Calculated properties

Within r²SCAN, Ti₆Nb₃Zn (space group P2₁/m) is found to have a formation energy of 0.01 eV/atom.

Within r²SCAN, TaNb₁₂Au₃ (space group Pmmm) is found to have a formation energy of -0.12 eV/atom.